YbAl2 (No. 227) by r²SCAN => volume 20.0 Å³ per atom
TaNiSi (No. 11) by r²SCAN => volume 13.3 Å³ per atom
La2Mo2Ge2C (No. 12) by r²SCAN => volume 20.1 Å³ per atom
La6RhAu2C (No. 14) by r²SCAN => volume 28.7 Å³ per atom
Rb2RhAgH6 (P-3m1) by r²SCAN => volume 16.4 Å³ per atom
RbPbYO3 (No. 11) by r²SCAN+rVV10 => volume 18.1 Å³ per atom
VPd2Pt (No. 11) by r²SCAN => volume 14.8 Å³ per atom
Tl2SrThCl8 (No. 47) by r²SCAN+rVV10 => volume 29.6 Å³ per atom